AlCl2I* → AlCl2* + I* on Al/Cu-terminated θ-CuAl2(101)
functional: harmonic transition-state theory on RPBE//rev-vdW-DF2
log10 of the forward rate constant in s⁻¹ (200 °C): 11.6
log10 of the forward rate constant in s⁻¹ (300 °C): 11.7
log10 of the forward rate constant in s⁻¹ (400 °C): 11.8
log10 of the backward rate constant in s⁻¹ (300 °C, per site at unit coverages): 10.1
log10 of the reaction probability per collision from the gas (300 °C): 0.0